Calculated properties

| Crystal | Space group | Case | Functional | Result | expt. |
|---|---|---|---|---|---|
| silver niobate | #15 | - | DFT (r2SCAN) | mass density 5.24 g/cm3; energy relative to competing phases 117 meV/atom; cohesive energy 5.54 eV atom⁻¹ | AgNbO3 (phase not stated): density 6.8 g/cm³ (theoretical (X-ray) density) |
| TaSnAlO6 | #150 | - | r2SCAN+rVV10 | mass density 7.39 g/cm3; energy relative to competing phases 13 meV/atom; cohesive energy 6.44 eV atom⁻¹ | - |
| GaMn2ZrGe | #107 | - | DFT (r2SCAN) | mass density 6.92 g/cm3; cohesive energy 4.16 eV atom⁻¹; DOS at EF 0.502 per eV per atom | - |
| GeTaS4 | #156 | - | r2SCAN+rVV10 | mass density 5.36 g/cm3; energy relative to competing phases 63 meV/atom; cohesive energy 4.86 eV atom⁻¹; DOS at EF 0.30 per eV per atom | - |
| Ti2As2O7 | C2/c | no spin | r2SCAN+U+rVV10 | mass density 4.43 g/cm3 | - |
| LiGdHfO4 | P21/m | - | DFT (r2SCAN) | mass density 7.38 g/cm3; energy relative to competing phases 41 meV/atom; cohesive energy 6.74 eV atom⁻¹ | - |
| Au2IrO3 | C2/m | - | DFT (r2SCAN) | mass density 12.48 g/cm3; energy relative to competing phases 158 meV/atom; cohesive energy 4.10 eV atom⁻¹; DOS at EF 0.20 per eV per atom | - |
| LaTiSbS6 | Pmc21 | - | r2SCAN+rVV10 | mass density 4.20 g/cm3; energy relative to competing phases 112 meV/atom; cohesive energy 4.59 eV atom⁻¹ | - |
| TcTi2Mn3O9 | #158 | - | r2SCAN+U | mass density 5.13 g/cm3; energy relative to competing phases 36 meV/atom | - |
| NbRuIn2Sn3 | P-421m | no spin | DFT (r2SCAN) | mass density 8.26 g/cm3; cohesive energy 3.91 eV atom⁻¹; DOS at EF 0.597 per eV per atom | - |
| FeBaTe3 | #5 | - | DFT (r2SCAN) | mass density 5.71 g/cm3; energy relative to competing phases 71 meV/atom; cohesive energy 3.54 eV atom⁻¹ | - |
| Sc2Te2S | #70 | - | r2SCAN+rVV10 | mass density 4.74 g/cm3; energy relative to competing phases 21 meV/atom; cohesive energy 4.98 eV atom⁻¹ | - |
| ordered Sr0.4Ca0.6O | #71 | - | DFT (r2SCAN) | mass density 4.12 g/cm3; energy relative to competing phases 28 meV/atom; cohesive energy 5.50 eV atom⁻¹ | - |
| Bi2SbSe5 | P2/c | - | r2SCAN+rVV10 | mass density 6.81 g/cm3; energy relative to competing phases 22 meV/atom; cohesive energy 3.02 eV atom⁻¹; DOS at EF 0.02 per eV per atom | - |
| TiGa2S5 | #14 | - | r2SCAN+rVV10 | mass density 3.34 g/cm3; energy relative to competing phases 99 meV/atom; cohesive energy 4.27 eV atom⁻¹ | - |
| Na3TbHfO5 | P2/c | - | DFT (r2SCAN) | mass density 6.24 g/cm3; energy relative to competing phases 18 meV/atom | - |
| Rh2ZnSiS6 | #14 | - | r2SCAN+rVV10 | mass density 4.55 g/cm3; energy relative to competing phases 101 meV/atom; cohesive energy 4.30 eV atom⁻¹ | - |
| AgSbSe2 | R-3m | - | r2SCAN+D4 | mass density 6.85 g/cm3; energy relative to competing phases 16 meV/atom; DOS at EF 0.01 per eV per atom | density 6.6 g/cm³ (rhombohedral) |
| Na2Si | #227 | - | DFT (r2SCAN) | mass density 1.49 g/cm3; energy relative to competing phases 89 meV/atom; cohesive energy 2.24 eV atom⁻¹; DOS at EF 0.07 per eV per atom | - |
| Zn4InP5 | P-1 | - | r2SCAN+rVV10 | mass density 4.49 g/cm3; energy relative to competing phases 38 meV/atom; cohesive energy 2.97 eV atom⁻¹ | - |
| Zn3O2Te | #1 | - | r2SCAN+rVV10 | mass density 5.72 g/cm3; energy relative to competing phases 55 meV/atom; cohesive energy 3.44 eV atom⁻¹ | - |
| IrMnLa2N4 | #123 | - | DFT (r2SCAN) | mass density 8.71 g/cm3; cohesive energy 5.65 eV atom⁻¹; DOS at EF 0.217 per eV per atom | - |
| magnesium zirconate | #148 | - | DFT (r2SCAN) | mass density 4.68 g/cm3; cohesive energy 6.55 eV atom⁻¹ | - |
| GeSi2Se6 | #64 | - | r2SCAN+rVV10 | mass density 4.18 g/cm3; energy relative to competing phases 2 meV/atom; cohesive energy 3.76 eV atom⁻¹ | - |